Compound, Space group, Method, Electron effective mass [m0]
HgZnS2, Pmc21, r²SCAN, 0.13
C14H11Br2N, "P21, no. 4", r2SCAN+rVV10, 17.00
TiLi4F7, "Imm2, no. 44", r2SCAN+U, 38.00
C6H22N4O16P4Zn4, "P-1, no. 2", r2SCAN+rVV10, 0.74
Sc2Sr3O5Cl2, "I4/mmm, no. 139", r²SCAN, 0.85
Ba4CePd3O12, C2/m, r²SCAN, 10.00
C32H30Ag2N4O8, P-1, r2SCAN+rVV10, 1.80
Al4Sr9Ba3O16F4, "P422, no. 89", r²SCAN, 0.72